{"compound": "clean (110) surface of tungsten", "system": "F atom (bonded to C, and to W of the surface; one of 3 alike) of intact adsorbed hexafluorobutadiene, at a coverage of 0.88/nm²", "method": "PBEsol ΔSCF on r2SCAN+rVV10 geometries", "remark": "not checked against measurements; at best metastable, as a reacted form is lower", "ΔEB(F 1s) + Φ(adsorbate-free surface), relative to the average over 3 F bonded to C in gaseous C4F6 [eV]": -3.92}